Calculated properties

- hydroxylated (010) surface of β-Ga2O3 with OH densities of 5.8 nm⁻² (terminal) and 5.8 nm⁻² (bridging), surface Ga atom (bonded to 5 O, and to Cl of the adsorbate; 1.8 Å below the adsorbate-free surface's top heavy atom) beside reacted SiMe3Cl (split into C3H9Si (on O) and Cl (on Ga)), surface concentration Γ = 0.73 nm⁻²: r2SCAN ΔSCF on r2SCAN+rVV10 geometries (remark: its lab check passed, but had no case like this; other products may be lower) gallium 2p3/2 core-electron binding energy shift (ΔCEBE) from the same level in the substrate 0.03 eV, Ga 2p3/2 initial-state shift vs. the substrate line -0.08 eV, core-hole screening contribution to the Ga 2p3/2 BE shift relative to the substrate signal 0.11 eV
- a 2-atom Pt cluster on Mo(110), with half a layer of O in threefold hollows (2×1), lowest form found, including any reaction with the surface: DFT (PBEsol) (remark: the same calculation in r2SCAN+rVV10 missed its lab check; may include a change of the surface itself; it reacts with the surface, and a lower structure may well be missing; the program warned about an electronic state) E_bind per atom, free-atom reference (positive = stable) 6.17 eV
- vertically stacked bilayer of SnSSe over GaSe (SnSSe ordered S-Sn-Se from below) in AbbA AcB stacking, site order bottom to top, uppercase = anion, coherently strained layers: rev-vdW-DF2 (remark: not checked against measurements; sensitive to the choice of valence shells) relative stacking energy (AbbA BaC set to zero) 76.63 meV per unit cell, interlayer gap Δz between the interfacial atomic planes 3.758 Å
- GaP, Pd_{Ga}, charge 0, spin 3/2, about Td symmetry, nucleus: Ga with 4 P at 2.36 Å, 7.7 Å from the atom with the most spin, mean of 12 alike: PBEsol on HSE06 geometries (remark: the ground state is unsure) Voronoi atomic spin population ρ 0.006 electrons
- hexagonal SiC in P6_3mc, no. 186, substitutional Fe on the Si site at the Si-core 30° Shockley partial in the basal plane, 4H polytype, Burgers vector 1/3⟨1-100⟩, line along ⟨11-20⟩, glide plane (0001), core structure: glide set, with its core atoms paired along the line, one defect per 12.3 Å of line: HSE06 on r2SCAN geometries (remark: the same calculation in r2SCAN missed its lab check in Si) defect–dislocation interaction energy at EF = Eg/2 above the VBM, attraction counted as positive, charge 0 at the core and -1 in bulk 1.04 eV, dislocation binding energy of the defect with charge +1, positive if attractive 2.20 eV, dislocation binding energy of the defect with charge 0, positive if attractive 1.73 eV, dislocation binding energy of the defect with charge -1, positive if attractive 0.48 eV, dislocation binding energy of the defect with charge -2, positive if attractive 0.73 eV
- amorphous indium zinc oxide with an atomic In:Zn ratio of 2:1, O atom (neighbours Zn at 2.13 Å (which has 4 O), In at 2.16 Å (6 O), In at 2.16 Å (5 O), In at 2.24 Å (6 O); 1.73 Å from the defect) at an O vacancy (charge +2; the missing O was bonded to 3 In and 1 Zn; nearest metals Zn at 2.0 Å, In at 2.4 Å, In at 2.5 Å, In at 2.6 Å and In at 3.3 Å), spectral broadening 1 eV, measured ZnO peak used as the energy calibration standard: r2SCAN with a full core hole (remark: not checked against measurements; a learned potential made the glass) oxygen K-edge photoabsorption cross section at peak 1 of 3 1.12 Mb, σ_peak (O K-edge, 2nd of 3 peaks) 0.74 Mb, σ_peak (O K-edge XAS, peak 3 of 3) 0.47 Mb
- a single Zr adatom on W(211): transition-state theory on PBEsol (remark: the same calculation in r2SCAN+rVV10 missed its lab check on barriers) jump rate per path along the easiest diffusion direction at 25 °C 1700 s⁻¹, jump rate per path along the easiest diffusion direction at 100 °C 120000 s⁻¹, jump rate per path along the easiest diffusion direction at 250 °C 1.5e+07 s⁻¹, jump rate per path along the easiest diffusion direction at 400 °C 2.2e+08 s⁻¹
- molybdenum interstitial in amorphous Hf2Si2O5N2, total charge +2, sample mean over the set of cells: r2SCAN+rVV10 on r2SCAN geometries (remark: not checked against measurements; a learned potential made the glass) ΔE‡ for 10 Å migration from the lowest-energy site 3.44 eV
- MgO, H_{i}, N↑ − N↓ equivalent to 1 μB at q = 0 and 0 μB at q = -1: DD-r2SCAN (remark: one charge is never the lowest (negative U); such values missed their lab check) vertical photoluminescence energy for electron capture at charge 0 1.08 eV, E_opt (vertical), electron photoionization to the conduction band from charge -1 5.36 eV, vertical emission energy for radiative capture of a hole by the defect in charge state -1 3.26 eV, vertical photoionisation energy for hole release from charge state 0 7.54 eV
- P6₃mc phase of ZnO with 1.39% of its zinc atoms replaced by titanium (5.9×10²⁰ cm⁻³), periodic charge-neutral doping, pristine r2SCAN lattice constants, SOC not included: TASK on r2SCAN geometries (remark: not checked against measurements) εF − εc for rigid undoped-host bands at matched electron concentration 1.139 eV, N(EF) of the undoped host with rigid bands filled to the same electron concentration 2e+21 per eV per cm³
- bare Ru(0001) surface, band of the antisymmetric C-H stretch of CH3 bonded to C (6 modes per cell) at the reacting site after the step SiH3(NiPr2) → SiH3* + NiPr2*, lateral cell size 1.0 nm²: rev-vdW-DF2 (remark: the product may have lower forms) average length of the stretching bonds 1.101 Å
- protolysis reaction IrCl(CO)3(g) + CH3CH(CH3)OH(g) → Ir(CH3CH(CH3)O)(CO)3(g) + HCl(g): PW6B95-D3(BJ)//ωB97X-D3(BJ) (remark: the same calculation in ωB97M-V missed its lab check on transition metals' reaction enthalpies) enthalpy of reaction at 298 K 87.6 kJ mol⁻¹
- amorphous indium zinc oxide with an atomic In:Zn ratio of 1:5, O atom (bonded to 1 In and 3 Zn; 3.98 Å from the defect) at interstitial H (charge -1; as H on metal; nearest metals Zn at 1.6 Å, Zn at 1.8 Å, Zn at 2.2 Å, Zn at 3.3 Å and Zn at 3.3 Å): HSE06 on r2SCAN geometries (remark: such values missed their lab check; a learned potential made the glass; usually not the lowest form at this charge; includes a lasting rearrangement of the glass) NQCC C_Q for ¹⁷O -2.01 MHz
- amorphous gallium zinc oxide with an atomic Ga:Zn ratio of 5:1, O atom (neighbours Ga at 1.81 Å (which has 3 O), Zn at 1.89 Å (4 O), Ga at 2.00 Å (5 O); 2.78 Å from the defect) at an O vacancy holding one H (charge +1; as H on metal; the missing O was bonded to 3 Ga; nearest metals Ga at 1.6 Å, Ga at 2.0 Å, Ga at 3.0 Å, Ga at 3.1 Å and Zn at 3.3 Å): LAK on r2SCAN geometries (remark: such values missed their lab check; a learned potential made the glass; includes a lasting rearrangement of the glass) NQCC C_Q for ¹⁷O 3.30 MHz, asymmetry ηQ of the quadrupole coupling tensor 0.68
- antipolar orthorhombic Pbca ZrO2, film constrained in plane to the (101) net of the polar phase, biaxially strained by +1%, in its own energetically favored orientation: r2SCAN+rVV10 (remark: not checked against measurements) theoretical VBM–CBM gap 4.30 eV
- near-interface V_S–Cl defect in an a-Al2O3/ML MoS2 stack, 1.5 Å from interface 1 in monolayer MoS2: r2SCAN+rVV10 (remark: one site in one model; one charge is only metastable; the same calculation in HSE06 missed its lab check) 0/-1 transition energy above the valence-band top of single-layer MoS2 1.81 eV
- breakdown of Al(CH3)2Cl already adsorbed on rhodium (100) into Al(CH3)Cl* and CH3*: RPBE//rev-vdW-DF2 (remark: it probably has a faster way to split; the saddle is mainly another motion than the bond's breaking; the top lies below the separated reactants or products) activation energy from the adsorbed reactant -0.03 eV, transition-state energy relative to the gas-phase reactant -0.84 eV
- hexagonal Ti3SiC2 in P6_3/mmc, no. 194, vacancy-mediated migration of Mn, occupying the Si lattice site, associated with a missing Si atom: r2SCAN meta-GGA q_Bader(Mn) at the transition state -0.37 e, magnetic moment of Mn at the transition state 3.27 μB, transition-state relaxation volume 4.2 Å3, minimum Mn-Si distance at the transition state 2.48 Å, minimum Mn-Ti distance at the transition state 2.48 Å
- bare α-Al2O3(0001), Cl atom (bonded to Sn; one of 2 alike) of intact adsorbed SnCl4, coverage 0.73 per nm²: HSE06 ΔSCF on r2SCAN+rVV10 geometries (remark: its lab check passed, but had no case like this; partly dissociated, with a bond stretched by over 18%; at best metastable, as a reacted form is lower) binding energy Eb of the chlorine 2p3/2 level with respect to the vacuum level of the surface without adsorbates (calibrated to one measured line) 203.09 eV
- Pca2₁ ZrO2 with an uncompensated oxygen-vacancy concentration of 3.12% of the O sublattice, (001) film, biaxial strain of -2%, Zr32O62 cell, uniform switching where the spacer layers take over the polar role and vice versa: DFT (PBEsol) (remark: not checked against measurements; an electronic state is unsure) reaction energy of polarization switching, E_final − E_initial, without dopant rearrangement 8.5 meV per formula unit, ferroelectric polarization Ps along c, half of the total reversal 2P_s 61.8 μC cm⁻²
- C-type Dy2O3, Na_{Dy}, at the 8a Wyckoff position with 6 O nearest neighbours, average distance 2.28 Å: r2SCAN with HSE06 band edges + a polaron self-interaction correction (remark: the host's gap may be too narrow; the carriers probably lie mostly on the host's atoms; 4f levels left out) trap level Et − Ev (−/2−) 1.47 eV, trap depth Ec − Et (−/2−) 3.98 eV
- first transition state in the aqueous cleavage of the Ge-Ge bond of GeH(OH)2-GeH3 (a cluster model of germanium) by HF with H3O⁺, 3 further explicit waters, etchant at 1 mol/L, its parts already together, associative path; at this point: Ge-F forms and 2 H transfers: ωB97M-V/SMD//B3LYP-D4 Wiberg bond order (WBO) of the germanium–germanium bond to the leaving group 0.94, central Ge atomic charge (IAO) 1.05 e, partial charge on the leaving germanium from intrinsic atomic orbital analysis 0.27 e, forming-bond Ge–F Wiberg index 0.23
- amorphous InGaZnO4 with 6.9 OH groups/nm², C atom (bonded to 3 H and N; C-N 1.46 Å; one of 2 alike) of intact adsorbed Hf(NEtMe)4, surface concentration Γ = 0.43 nm⁻²: r2SCAN ΔSCF on r2SCAN+rVV10 geometries (remark: not checked against measurements; one small patch, and a learned potential made the glass; the surface is metastable, as it has a lower form; at best metastable, as a reacted form is lower) C 1s binding-energy shift relative to gas-phase Hf(NEtMe)4 (C bonded to 3 H and N), averaged over 4 atoms of this kind -0.94 eV, initial-state term of the C 1s BE shift, ref. C bonded to 3 H and N in gaseous Hf(NEtMe)4 (average of 4 such atoms) 0.04 eV, final-state effect on the carbon 1s binding-energy shift relative to carbon bonded to 3 H and N in gas-phase Hf(NEtMe)4, averaged over 4 such sites -0.98 eV
- tetragonal NbAl3 in I4/mmm, no. 139, Cl bound to the Al vacancy, lowest-energy Al site, Cl coordinated by 4 Nb and 8 Al, vacancy formation energy included, Cl referenced to Cl2 gas and Al to the pure element: RPBE on rescaled r2SCAN geometries (remark: not checked against measurements) solution energy without ZPE correction 3.19 eV, energy of solution corrected for zero-point vibrations using r2SCAN frequencies 3.20 eV
- rhombohedral LaAlO3 in R-3c, no. 167, migration of the Ga interstitial, path: the lowest for long-range travel, charge +1: r2SCAN meta-GGA (remark: not checked against measurements) migration energy ΔEm 1.05 eV
- SiO2 on the polar faces of 4H-SiC (model 4), O atom (bonded to 1 H at 0.97 Å and 2 Si at 1.76 to 1.87 Å; bonded to the added H; 1.0 Å into the amorphous SiO2 from the interface at the Si face (0001) of 4H-SiC) at a regular C-C bond with added 2 H (charge +2; 0.1 Å into the 4H-SiC from the interface at the Si face (0001) of 4H-SiC) in a stack: PBEsol ΔSCF on HSE06 geometries (remark: atoms' shifts narrowly missed their lab check; one small model of the interface; a bond of the stack has broken; the named bond stays whole, and another breaks) O 1s core-level shift relative to the same atom in the defect-free structure 3.84 eV, O 1s chemical shift due to initial-state effects, relative to the same atom in the defect-free system 3.64 eV, final-state contribution to the O 1s core-level shift relative to the same atom without the defect 0.20 eV
- MgZnO2 in space group Pmc2₁ doped to 1.3×10²¹ cm⁻³ with Sb on the Zn sublattice (6.25% of sites), ordered alloy, periodic neutral dopants, undoped r2SCAN lattice, site symmetry m, no SOC: LAK on r2SCAN geometries (remark: not checked against measurements; another form is close in energy, and other methods may prefer it) EF − EC (undoped host with the same number of electrons in jellium) 1.086 eV
- (CH3)3CNH(ads) on Al3Ta(110) with Al termination and a precoverage of 17.2 Al/nm², simulation cell of 1.4 nm² in the surface plane: optB88-vdW//rev-vdW-DF2 (remark: the same calculation in rev-vdW-DF2 missed its lab check on clean surfaces) formation energy (gas-phase references: CH4, NH3, H2) 1.09 eV, change in adsorption energy relative to the clean surface (positive = weaker binding) -0.06 eV
- A-type La2O3, Zn_{La}, charge -2, spin 1/2, about Cs symmetry, nucleus: La with 7 O at 2.38 to 2.74 Å, 5.51 Å from the atom with the most spin, mean of 2 alike: PBEsol on HSE06 geometries (remark: this charge is never the stable one) Voronoi atomic spin population ρ 0.005 electrons
- vitreous Hf2Si2O5N2, one He atom, at the minimum-energy site of one simulation cell, centre 2.75 Å from the closest atom of the guest-free glass, closest contact He···O = 2.76 Å: r2SCAN+rVV10 (remark: not checked against measurements; a learned potential made the glass) energy of solution from the gas phase (negative if energetically favourable) -0.03 eV, zero-point energy (ZPE) contribution to the energy of solution 0.03 eV
- polar orthorhombic (Pca21) HfO2 with Sr on 3.12% of the cation sites, compensating vacancies on 1.56% of the O sites and uncompensated vacancies on 1.56% of the O sites, stress-free, one quasi-random Hf31SrO62 cell, single domain, axis 1 the long one and 3 along the polarization as counted from fluorite: r2SCAN+rVV10 (remark: not checked against measurements) elastic stiffness constant C11 384 GPa, elastic stiffness constant C22 382 GPa, elastic stiffness constant C33 377 GPa, elastic stiffness constant C23 125 GPa, elastic stiffness constant C13 116 GPa, elastic stiffness constant C12 149 GPa
- amorphous oxide with a metal composition of In:Ga:Zn = 2:1:3, O atom (bonded to 1 In and 2 Zn at 1.86 to 2.09 Å), melt-quench model no. 3, without defects: LAK on r2SCAN geometries (remark: such values missed their lab check; a learned potential made the glass) NQCC C_Q for ¹⁷O 3.45 MHz